Simulation summary

Compound	Symmetry	System	expt.	Theory	E_form [eV per atom]
Th3YN5	Cmcm, orthorhombic	-	-	PBEsol	-1.64
rhombohedral CuLaO3	-	-	-	r2SCAN	-2.23
Cd3RbCsTe4	Ima2, orthorhombic	-	-	r2SCAN+rVV10	-0.84
Ga3AsP3H3	P63mc, hexagonal	no spin	-	HSEsol	-0.26
TiGaCu3Se4	P-43m, cubic	-	-	HSE06	-0.60
GaAlTe2	P63mc	-	-	r2SCAN+rVV10	-0.44
CoLiK2H6	P-3m1, trigonal	-	-	r2SCAN+rVV10	-0.39
SnAl2ZnP4	I-42m, tetragonal	-	-	r2SCAN	-0.51
FeBeSiO4	R-3, rhombohedral	-	-	r2SCAN+U	-2.62
Ag3Ru4Te8SBr	Pmn21	-	-	r2SCAN+rVV10	-0.31
HfNb4O8	P63/mmc	-	-	HSE06	-2.69
spinel Ga2ZnO4	-	-	-	r2SCAN	-2.01
HfN	P63/mmc	-	HfN (cubic, Fm-3m): formation enthalpy = -373.6 kJ/mol (298 K)	r2SCAN	-1.92
KTlSe	R3m	-	-	r2SCAN+rVV10	-0.85
Ca2Sc4SiSe5	P2/m	-	-	r2SCAN	-1.84
GaNa6H8	Fm-3m, cubic	-	-	PBEsol	-0.09
TlZr2C	R-3m, rhombohedral	-	-	r2SCAN	-0.74
InPbBa2O6	C2/m, monoclinic	-	-	r2SCAN+rVV10	-2.04
Hf3ScC4	R-3m, rhombohedral	-	-	r2SCAN	-0.91
Ga3Y4Ca	I4/mcm, tetragonal	-	-	r2SCAN	-0.58
CuSrPH	P4/nmm, tetragonal	-	-	r2SCAN+rVV10	-0.67
PdAs	P63/mmc, hexagonal	-	-	r2SCAN	-0.30
PtMnO4	P2/m, monoclinic	-	-	r2SCAN	-1.30
TaLaO4	Pca21, orthorhombic	-	-	r2SCAN	-3.51
ordered Ga0.5Al0.5Te0.5Se0.5	P63mc, hexagonal	-	-	r2SCAN+D4	-0.60
CuCON2BF4	Cm, monoclinic	-	-	r2SCAN+U+rVV10	-1.66
PdSc6Te2	Pnma, orthorhombic	-	-	r2SCAN	-0.83
Si6As8Se3	P3m1	-	-	r2SCAN+D4	-0.12
GaScAs2	Pna21, orthorhombic	-	-	r2SCAN	-0.72
CrCaKO4F	P21/c, monoclinic	-	-	r2SCAN	-2.65
CsSbAs	Fmmm	-	-	r2SCAN+rVV10	-0.39
Zn2SiO4 phase II	-	-	Zn2SiO4 (R-3): formation enthalpy = -1636.7 kJ/mol (298 K)	HSE06	-2.15